Simulation summary

- AgMg₄La [P6̄2m]: r2SCAN formation energy per atom -0.2 eV atom⁻¹
- CaSb₆S₈I₄ [P1̄]: r²SCAN+rVV10 mean net atomic charge of Ca from Bader analysis 1.54 e, mean net atomic charge of Sb from Bader analysis 1.22 e, mean net atomic charge of S from Bader analysis -0.89 e, mean net atomic charge of I from Bader analysis -0.44 e
- CsMnNpS3 [P21/m]: r²SCAN+rVV10 mean net atomic charge of Cs from Bader analysis 0.82 e, mean net atomic charge of Mn from Bader analysis 1.08 e, mean net atomic charge of Np from Bader analysis 1.88 e, mean net atomic charge of S from Bader analysis -1.26 e
- Bi₂Sn₃AuCa₃ [P6̄2m]: r²SCAN+rVV10 Im ε_inter at ħω = 0.5 eV 54, Im ε_inter at ħω = 0.75 eV 38, Im ε_inter at ħω = 1 eV 35, Im ε_inter at ħω = 1.25 eV 20, Im ε_inter at ħω = 1.5 eV 14, Im ε_inter at ħω = 2 eV 15